Simulation summary

r2SCAN+D3(BJ) run on WMoS2Te2 (R3m) (remark: doubtful: the gap is so narrow that the bands may be inverted) finished: electron effective mass m* = 0.70 m_e
revTPSS run on ordered AlTa0.5Nb0.5O4 (Cm), -2% biaxial strain in the (100) plane finished: electron effective mass m* = 1.56 m_e